Simulation summary

Al8AsN7 (space group F-43m) by r2SCAN+rVV10 (remark: doubtful: it includes the strain energy of another functional's geometry) → energy of mixing from AlAs and AlN in the F-43m structure 270.5 meV/atom